ScCdInO₄ (R3m) by LDA -> incompressibility 160 GPa
HfO2 (P42/nmc) by WC -> incompressibility 206 GPa [measured: HfO2 (PbCl2 type, Pnma): bulk modulus 340 GPa]
Ga₈Te₂Se₃S₃ (P3m1) by MACE-MPA-0+D3(BJ) (machine-learned potential) -> incompressibility 34 GPa
body-centered cubic molybdenum by GGA-PBE -> incompressibility 260 GPa [measured: bulk modulus 261.2 GPa (bcc, polycrystal, 293 K)]